Calculated properties

gas-phase dipolar dissociation e⁻ + AlCl(PH₃) → AlCl⁻ + PH₃⁺ + e⁻ / PBE0-D3(BJ)//ωB97X-D3(BJ) (remark: not checked against measurements) / thermochemical onset at 0 K: 9.62 eV